Crystal & Space group & Case & Method & Remark & Result \\
\hline
θ-aluminum(III) oxide & C2/m & carbon–vacancy pair moving on the oxygen sublattice, path: the lowest for long-range travel along one line, charge -2 & HSE06 & a rival form or path lies close; not checked against measurements & migration volume (positive if pressure raises the barrier) -3.5 Å³; slope of the migration barrier with tensile biaxial strain in the (001) plane 252 meV/%; slope of the migration barrier with tensile strain under uniaxial stress along [100] 198 meV/% \\
zinc-blende GaP & F-43m & Au migration by the interstitial mechanism, path: the lowest for long-range travel, charge +1 & PBEsol & a rival form or path lies close; not checked against measurements & migration volume (positive if pressure raises the barrier) -1.2 Å³; slope of the migration barrier with tensile biaxial strain in the (001) plane (minimum over orientations) -4 meV/%; slope of the migration barrier with tensile biaxial strain in the (001) plane (maximum over orientations) 12 meV/%; slope of the migration barrier with tensile strain under uniaxial stress along [110] (minimum over orientations) -50 meV/%; slope of the migration barrier with tensile strain under uniaxial stress along [110] (maximum over orientations) 47 meV/% \\
C & Fd-3m & N migration by the vacancy mechanism, path: the lowest for long-range travel, on C's site, paired with a vacancy of C, charge -1 & PBEsol & a change of spin could lower the barrier; a rival form or path lies close; the same calculation in r2SCAN missed its lab check & migration volume (positive if pressure raises the barrier) 0.2 Å³; slope of the migration barrier with tensile biaxial strain in the (001) plane (minimum over orientations) -179 meV/%; slope of the migration barrier with tensile biaxial strain in the (001) plane (maximum over orientations) 74 meV/%; slope of the migration barrier with tensile strain under uniaxial stress along [110] (minimum over orientations) -325 meV/%; slope of the migration barrier with tensile strain under uniaxial stress along [110] (maximum over orientations) 149 meV/% \\
Au & Fm-3m & Zn migration by the vacancy mechanism, path: the lowest for long-range travel, on Au's site, paired with a vacancy of Au & PBEsol & a rival form or path lies close; this method missed its lab check & migration volume (positive if pressure raises the barrier) 2.1 Å³; slope of the migration barrier with tensile biaxial strain in the (111) plane (minimum over orientations) -29 meV/%; slope of the migration barrier with tensile biaxial strain in the (111) plane (maximum over orientations) 13 meV/%; slope of the migration barrier with tensile strain under uniaxial stress along [100] (minimum over orientations) -43 meV/%; slope of the migration barrier with tensile strain under uniaxial stress along [100] (maximum over orientations) 19 meV/% \\
C-type scandium sesquioxide & - & indium–vacancy pair moving on the scandium sublattice, path: the lowest for long-range travel, charge -3 & PBEsol & a rival form or path lies close; not checked against measurements & migration volume (positive if pressure raises the barrier) -0.2 Å³; slope of the migration barrier with tensile biaxial strain in the (001) plane (minimum over orientations) -64 meV/%; slope of the migration barrier with tensile biaxial strain in the (001) plane (maximum over orientations) 75 meV/%; slope of the migration barrier with tensile strain under uniaxial stress along [110] (minimum over orientations) -55 meV/%; slope of the migration barrier with tensile strain under uniaxial stress along [110] (maximum over orientations) 93 meV/% \\
m-zirconium(IV) oxide & - & tantalum interstitial migration, path: the lowest for long-range travel along one line, charge +2 & r2SCAN & a rival form or path lies close; not checked against measurements & migration volume (positive if pressure raises the barrier) -0.1 Å³ \\
zinc-blende gallium(III) antimonide & F-43m & boron interstitial migration, path: the lowest for long-range travel, charge +1 & r2SCAN & a rival form or path lies close; not checked against measurements & migration volume (positive if pressure raises the barrier) 10.5 Å³; slope of the migration barrier with tensile biaxial strain in the (001) plane (minimum over orientations) -69 meV/%; slope of the migration barrier with tensile biaxial strain in the (001) plane (maximum over orientations) 17 meV/%; slope of the migration barrier with tensile strain under uniaxial stress along [110] (minimum over orientations) -72 meV/%; slope of the migration barrier with tensile strain under uniaxial stress along [110] (maximum over orientations) 16 meV/% \\
zircon-type ZrSiO4 & - & carbon interstitial migration, path: the lowest for long-range travel along one line, charge -2 & HSE06 & a rival form or path lies close; not checked against measurements & migration volume (positive if pressure raises the barrier) -8.9 Å³; slope of the migration barrier with tensile biaxial strain in the (001) plane 268 meV/%; slope of the migration barrier with tensile strain under uniaxial stress along [100] (minimum over orientations) 65 meV/%; slope of the migration barrier with tensile strain under uniaxial stress along [100] (maximum over orientations) 191 meV/% \\
hexagonal lanthanum sesquioxide & - & scandium–vacancy pair moving on the lanthanum sublattice, path: the lowest for long-range travel within one plane, charge -3 & DD-r2SCAN & a rival form or path lies close; not checked against measurements & migration volume (positive if pressure raises the barrier) 6.1 Å³; slope of the migration barrier with tensile biaxial strain in the (001) plane -106 meV/%; slope of the migration barrier with tensile strain under uniaxial stress along [100] (minimum over orientations) -142 meV/%; slope of the migration barrier with tensile strain under uniaxial stress along [100] (maximum over orientations) 199 meV/% \\
alpha-beryllium monoxide & - & cadmium–vacancy pair moving on the beryllium sublattice, path: the lowest for long-range travel within one plane, charge -2 & PBEsol & a rival form or path lies close; not checked against measurements & migration volume (positive if pressure raises the barrier) 0.3 Å³; slope of the migration barrier with tensile biaxial strain in the (001) plane 44 meV/%; slope of the migration barrier with tensile strain under uniaxial stress along [100] (minimum over orientations) -17 meV/%; slope of the migration barrier with tensile strain under uniaxial stress along [100] (maximum over orientations) 82 meV/% \\